Q: What does r²SCAN give for Ir7Rh3 (space group C2/m)?
A: The mean density of states in a window of roughly ±0.2 eV centred on E_F is 0.986 states/eV per atom.